Crystal & Case & Functional & Remark & Result \\
\hline
clean Ag(111) & ordered monolayer of the amine C4H11N (R-NH2 → RNH2*, R = butyl) & optB88-vdW on rev-vdW-DF2 geometries & this kind of calculation missed its lab check; at one density or more, not every molecule is bonded to the surface & packing density with the lowest energy per molecule among 3.97, 4.63 and 5.56 5.56 molecules/nm² \\
bare rutile SnO$_{2}$(110) & ordered monolayer of the sulfonic acid C10H5F17O3S (R-SO3H → RSO3* + H*, R = 1H,1H,2H,2H-perfluorodecyl, H* on a surface anion) & rev-vdW-DF2 & this kind of calculation missed its lab check; sensitive to the slab's thickness & packing density with the lowest energy per molecule among 1.86, 2.33 and 3.11 2.33 molecules/nm² \\
clean Au(111) & ordered monolayer of the sulfonic acid C4H10O3S (R-SO3H → RSO3* + ½ H2, R = butyl) & rev-vdW-DF2 & this kind of calculation missed its lab check; without the herringbone reconstruction & packing density with the lowest energy per molecule among 3.43, 3.92 and 4.58 4.58 molecules/nm² \\
clean Co(0001) & ordered monolayer of the thiol C12H10S (R-SH → RS* + ½ H2, R = biphenyl-4-yl) & BEEF-vdW on rev-vdW-DF2 geometries & this kind of calculation missed its lab check & packing density with the lowest energy per molecule among 3.17, 3.81 and 4.76 3.81 molecules/nm² \\
clean Al(111) & ordered monolayer of the thiol C6H5F9S (R-SH → RS* + ½ H2, R = 1H,1H,2H,2H-perfluorohexyl) & optB88-vdW on rev-vdW-DF2 geometries & this kind of calculation missed its lab check & packing density with the lowest energy per molecule among 2.42, 2.9 and 3.63 3.63 molecules/nm² \\
clean Pt(111) & ordered monolayer of the amine C10H6F17N (R-NH2 → RNH2*, R = 1H,1H,2H,2H-perfluorodecyl) & BEEF-vdW on rev-vdW-DF2 geometries & this kind of calculation missed its lab check & packing density with the lowest energy per molecule among 2.5, 3 and 3.75 2.50 molecules/nm² \\
bare Ta(110) & ordered monolayer of the alcohol C12H26O (R-OH → RO* + ½ H2, R = dodecyl) & optB88-vdW on rev-vdW-DF2 geometries & this kind of calculation missed its lab check & packing density with the lowest energy per molecule among 3.72, 4.35 and 5.21 3.72 molecules/nm² \\
bare tetragonal SrTiO3(001), SrO-ended & ordered monolayer of the alcohol C8H18O (R-OH → RO* + H*, R = octyl, H* on a surface anion) & rev-vdW-DF2 & this kind of calculation missed its lab check & grafting density σ with the lower energy per molecule (tested at 3.3 and 4.95) 3.30 molecules/nm² \\
uncoated NiAl(110) substrate & ordered monolayer of the carboxylic acid C8H8O2 (R-COOH → RCOO* + ½ H2, R = benzyl) & r2SCAN+rVV10 on rev-vdW-DF2 geometries & this kind of calculation missed its lab check & grafting density σ with the lower energy per molecule (tested at 3.46 and 4.33) 3.46 molecules/nm² \\
uncoated RuO$_{2}$(110) substrate & ordered monolayer of the carboxylic acid C9H18O2 (R-COOH → RCOO* + H*, R = octyl, H* on a surface anion) & optB88-vdW on rev-vdW-DF2 geometries & this kind of calculation missed its lab check; r2SCAN+rVV10's magnetism here may be an artefact; at one density or more, not every molecule is bonded to the surface; at one density or more, protons moved, so the layer isn't quite the equation's product; at one density or more, without spin, though the layer may be magnetic & packing density with the lowest energy per molecule among 2.55, 3.4 and 5.1 2.55 molecules/nm² \\
clean (001) surface of monoclinic ZrO$_{2}$ & ordered monolayer of the sulfonic acid C12H26O3S (R-SO3H → RSO3* + H*, R = dodecyl, H* on a surface anion) & optB88-vdW on rev-vdW-DF2 geometries & this kind of calculation missed its lab check; at one density or more, includes a rearrangement of the surface & grafting density σ with the lower energy per molecule (tested at 2.48 and 3.73) 3.73 molecules/nm² \\
bare WC(0001), ending in W & ordered monolayer of the amine C18H39N (R-NH2 → RNH2*, R = octadecyl) & rev-vdW-DF2 & this kind of calculation missed its lab check & packing density with the lowest energy per molecule among 3.9, 4.55 and 5.47 3.90 molecules/nm² \\
uncoated RuAl(110) substrate & ordered monolayer of the amine C8H19N (R-NH2 → RNH2*, R = octyl) & rev-vdW-DF2 & this kind of calculation missed its lab check; r2SCAN+rVV10's magnetism here may be an artefact & packing density with the lowest energy per molecule among 3.19, 3.99 and 5.32 3.19 molecules/nm² \\
clean Rh(111) & ordered monolayer of the carboxylic acid C12H22O2 (R-COOH → RCOO* + ½ H2, R = undec-10-enyl) & rev-vdW-DF2 & this kind of calculation missed its lab check & packing density with the lowest energy per molecule among 4.02, 4.6 and 5.36 4.60 molecules/nm² \\
adsorbate-free wurtzite-structure ZnO(10$\bar{1}$0) & ordered monolayer of the carboxylic acid C9H18O2 (R-COOH → RCOO* + H*, R = octyl, H* on a surface anion) & BEEF-vdW on rev-vdW-DF2 geometries & this kind of calculation missed its lab check & packing density with the lowest energy per molecule among 2.98, 3.98 and 4.47 2.98 molecules/nm² \\
bare hexagonal La$_{2}$O$_{3}$(0001) & ordered monolayer of the carboxylic acid C9H18O2 (R-COOH → RCOO* + H*, R = octyl, H* on a surface anion) & rev-vdW-DF2 & this kind of calculation missed its lab check; at one density or more, includes a rearrangement of the surface & packing density with the lowest energy per molecule among 2.99, 3.74 and 4.99 3.74 molecules/nm² \\